Simulation summary

Formula & Symmetry & System & Theory & Remark & Result \\
\hline
HfS2 & - & sheet, +4% uniaxial strain along a shortest lattice vector & PET-MAD-S 1.6 (machine-learned potential) & - & strain energy 13.22 meV atom⁻¹; uniaxial stress (tension positive) 2.728 N/m \\
tetragonal ordered PbHf0.5Ti0.5O3 & I4/m, No. 87 & -1.5% uniaxial strain along [100] & GGA-PBE & - & strain energy 1.979 meV atom⁻¹; tension-positive uniaxial stress -3.016 GPa \\
tetragonal N2NbTi & P4/mmm, No. 123 & +1.5% shear strain between [110] and [001] & PET-MAD-S 1.6 (machine-learned potential) & - & strain energy 0.572 meV atom⁻¹; shear component of the stress tensor 1.105 GPa \\
In2GaAl3N6 & Cm & +3% shear strain between [100] and [010] & GGA-PBEsol & - & strain energy 2.749 meV atom⁻¹; shear component of the stress tensor 2.417 GPa \\
BeCd4Se2Te3 & Cm & +1% uniaxial strain along [001] & GGA-PBEsol & - & strain energy 0.269 meV atom⁻¹; tension-positive uniaxial stress 0.331 GPa \\
rhombohedral ordered KCl0.5Br0.5 & R-3m, No. 166 & -1% biaxial strain in the (0001) plane & vdW-DF2 & - & strain energy 0.518 meV atom⁻¹; half-trace of the in-plane stress tensor (compression negative) -0.247 GPa \\
tetragonal Fe2Ni5Pt & P4/mmm, No. 123 & +1% uniaxial strain along [001], other dimensions held & EAM (force field) & - & strain energy 0.713 meV atom⁻¹; tension-positive uniaxial stress 2.015 GPa \\
monoclinic S4Se4Sn3Ti & C2/m, No. 12 & +1.2% uniaxial strain along [001] & PET-OMat-S (machine-learned potential) & - & strain energy 0.670 meV atom⁻¹; tension-positive uniaxial stress 0.720 GPa \\
trigonal Al3AsP2 & P3m1, No. 156 & -1.2% biaxial strain in the (0001) plane & GGA-PBEsol & - & strain energy 3.531 meV atom⁻¹; half-trace of the in-plane stress tensor (compression negative) -2.199 GPa \\
monoclinic zirconia & - & +0.8% biaxial strain in the (010) plane & MACE-MPA-0 (machine-learned potential) & - & strain energy 1.330 meV atom⁻¹; half-trace of the in-plane stress tensor (compression negative) 2.207 GPa \\
w-aluminum nitride & - & +0.8% uniaxial strain along [11-20] & GGA-PBEsol & - & strain energy 0.629 meV atom⁻¹; tension-positive uniaxial stress 2.486 GPa \\
monoclinic C2Ge2PbSi3 & Pm, No. 6 & +2% uniaxial strain along [001] & SevenNet-0 (machine-learned potential) & - & strain energy 1.822 meV atom⁻¹; tension-positive uniaxial stress 1.681 GPa \\
tetragonal AuMgPd6 & P4/mmm, No. 123 & +4.5% biaxial strain in the (110) plane & EAM (force field) & - & strain energy 36.94 meV atom⁻¹; half-trace of the in-plane stress tensor (compression negative) 8.150 GPa \\
monoclinic CNa4O6Zr & C2, No. 5 & -1.5% biaxial strain in the (010) plane & GGA-PBE & - & strain energy 1.070 meV atom⁻¹; half-trace of the in-plane stress tensor (compression negative) -0.659 GPa \\
hexagonal HfPRu & P-62m, No. 189 & -3% biaxial strain in the (11-20) plane & GGA-PBEsol & doubtful & strain energy 35.12 meV atom⁻¹ \\
NiTa2 & Fm-3m & -0.8% uniaxial strain along [001] & PET-OMAD-S (machine-learned potential) & - & strain energy 0.233 meV atom⁻¹; tension-positive uniaxial stress -0.528 GPa \\
Y2CrMnO6 & P-6m2 & +1.2% biaxial strain in the (10-10) plane & MACE-MPA-0 (machine-learned potential) & - & strain energy 2.437 meV atom⁻¹; half-trace of the in-plane stress tensor (compression negative) 2.469 GPa \\
rhombohedral ordered Ta0.5Nb0.5C & R-3m, No. 166 & -2.25% uniaxial strain along [1-100] & PET-OMAD-S (machine-learned potential) & - & strain energy 5.619 meV atom⁻¹; tension-positive uniaxial stress -7.307 GPa \\
monoclinic GeO6Si2 & C2, No. 5 & +1.5% biaxial strain in the (001) plane & PET-MAD-S 1.6 (machine-learned potential) & - & strain energy 1.475 meV atom⁻¹; half-trace of the in-plane stress tensor (compression negative) 1.203 GPa \\
CrSe2 & P63/mmc & -1% biaxial strain in the (0001) plane & LDA & - & strain energy 2.597 meV atom⁻¹; half-trace of the in-plane stress tensor (compression negative) -2.354 GPa \\
tetragonal CIn2KP & P4mm, No. 99 & -1.5% biaxial strain in the (110) plane & r²SCAN & - & strain energy 3.375 meV atom⁻¹; half-trace of the in-plane stress tensor (compression negative) -1.345 GPa \\
delafossite copper aluminum oxide & R-3m, No. 166 & -1.2% biaxial strain in the (0001) plane & rigid-ion Morse (force field) & - & strain energy 3.549 meV atom⁻¹; half-trace of the in-plane stress tensor (compression negative) -4.938 GPa \\
monoclinic CaCd2O4Zn & Pm, No. 6 & +2.4% shear strain between [010] and [001] & GGA-PBE & - & strain energy 0.587 meV atom⁻¹; shear component of the stress tensor 0.485 GPa \\
orthorhombic PtSi & Pnma & -3.6% biaxial strain in the (001) plane & GGA-PBE & - & strain energy 35.12 meV atom⁻¹; half-trace of the in-plane stress tensor (compression negative) -10.35 GPa \\
cristobalite-type boron phosphate & - & -0.8% biaxial strain in the (001) plane & MACE-MPA-0+D3(BJ) (machine-learned potential) & - & strain energy 0.294 meV atom⁻¹; half-trace of the in-plane stress tensor (compression negative) -0.575 GPa \\
FeCo9 & Amm2 & -2% uniaxial strain along [010] & EAM (force field) & - & strain energy 2.228 meV atom⁻¹; tension-positive uniaxial stress -3.660 GPa \\
monoclinic ordered Ga0.75Al0.25P0.5As0.5 & Cm, No. 8 & +1.5% uniaxial strain along [001], other dimensions held & GGA-PBE & - & strain energy 2.094 meV atom⁻¹; tension-positive uniaxial stress 1.991 GPa \\
MgSn5O6 & P4mm & -0.8% biaxial strain in the (001) plane & SevenNet-0+D3(BJ) (machine-learned potential) & - & strain energy 1.064 meV atom⁻¹; half-trace of the in-plane stress tensor (compression negative) -1.232 GPa \\
InAl7N8 & Cm & +1.6% uniaxial strain along [100] & PET-OMat-S (machine-learned potential) & - & strain energy 2.551 meV atom⁻¹; tension-positive uniaxial stress 4.539 GPa \\
trigonal C6PbSi5 & P3m1, No. 156 & -1.2% biaxial strain in the (0001) plane & GFN1-xTB (tight binding) & - & strain energy 4.950 meV atom⁻¹; half-trace of the in-plane stress tensor (compression negative) -5.552 GPa \\
wurtzite beryllium telluride & P63mc, No. 186 & +1.5% biaxial strain in the (0001) plane & PET-MAD-S 1.6 (machine-learned potential) & - & strain energy 4.096 meV atom⁻¹; half-trace of the in-plane stress tensor (compression negative) 1.874 GPa \\
Pb3S2Se & P-3m1 & -3% biaxial strain in the (0001) plane & PET-OMat-S (machine-learned potential) & - & strain energy 10.36 meV atom⁻¹; half-trace of the in-plane stress tensor (compression negative) -2.026 GPa \\